Simulation summary

crystal; symmetry; system; theory; remark; result
Nb3W5; I-4m2; -; DFT (r2SCAN); -; cell volume per atom 16.5 Å³/atom
TaB; #63; under uniaxial strain of +1.5% in the [001] direction, other dimensions fixed; DFT (r2SCAN); -; lowest q = 0 optical phonon frequency ν_opt (minus sign if imaginary) 166.8 cm-1
CdZnMg2O4; #82; -; DFT (r2SCAN); -; static εr 7.4
AuRb4Br3; #65; -; DFT-PBEsol; -; static εr 5.6
RbNa2As; R-3m; -; hybrid DFT (HSE06); -; formation energy from the elements -0.39 eV/atom
Al2Ga2Te5S; #8; -; r2SCAN+D3(BJ); doubtful: the cells may differ in a second way, such as a distortion that only some of them made, so their differences needn't come from the stated change; maximum zone-centre phonon frequency ω_max of the modelled cell 361.5 cm-1
Cd7STe6; #166; -; DFT (r2SCAN); -; calculated Eg 0.00 eV
Zr3C2As; #194; -; hybrid DFT (HSE06); -; calculated Eg 0.00 eV